compound & method & remark & thermochemical threshold energy at 0 K [eV] \\
\hline
gas-phase ion-pair formation e⁻ + [GaH3]2 → GaH3⁺ (as loosely held pieces) + GaH3⁻ + e⁻ & B2GP-PLYP-D3(BJ)//ωB97X-D3(BJ) & not checked against measurements & 10.98 \\